Task: estimate the r2SCAN meta-GGA result for cleavage through a sheet of Mn on Al sites in the (111) plane of Al (Fm-3m) (3.63 Mn per nm² or 1 per 4 primitive cells of the plane, neutral cell, cut between atomic planes 2.30 Å apart).
Answer: rigid separation energy (at a rigid opening of 0.25 Å) 0.162 J/m², rigid separation energy (at a rigid opening of 0.45 Å) 0.427 J/m², rigid separation energy (at a rigid opening of 0.51 Å) 0.514 J/m², rigid separation energy (at a rigid opening of 0.65 Å) 0.714 J/m², rigid separation energy (at a rigid opening of 0.9 Å) 1.029 J/m² and rigid separation energy (at a rigid opening of 1.4 Å) 1.463 J/m²